DFT results

1. monoclinic As2Se3 (P21/c), Hf on As's site, on the 4e site with 3 Se neighbours at a mean 2.42 Å: HSE (remark: a charge may not be stable; this method missed its lab check) lowest charge state that is stable -3 e
2. 2H-MoSe2 (P63/mmc), interstitial Ta: HSE (remark: a lower state may be missing; this method missed its lab check) lowest charge state that is stable -1 e
3. Pb2ZrTiO6 (R3m), Nb on Zr's site: DD-RSH-CAM (remark: the carriers may be the host's own; a charge may not be stable; this method missed its lab check) lowest charge state that is stable -1 e
4. beta-Ga2O3 (C2/m), Ar_i center: DD-RSH-CAM (remark: the carriers may be the host's own; a lower state may be missing; this method missed its lab check) lowest charge state that is stable 0.00 e
5. ordered Sc0.125Al0.875N (Cm), Zn_i center, alloy with an ordered atomic arrangement: DD-RSH-CAM (remark: a charge may not be stable; a lower state may be missing; this method missed its lab check) lowest charge state that is stable -2 e
6. zinc-blende ZnTe, Re_Zn center: r2SCAN+rVV10 with HSE06 band edges (remark: a further charge may be stable) lowest charge state that is stable -2 e
7. alpha-Al2O3, Ta_i center: r2SCAN with HSE06 band edges (remark: a lower state may be missing; a charge may not be stable) lowest charge state that is stable -3 e
8. 2H-WSe2 (P63/mmc), Pt on W's site: r2SCAN+rVV10 with HSE06 band edges (remark: a charge may not be stable) lowest charge state that is stable -2 e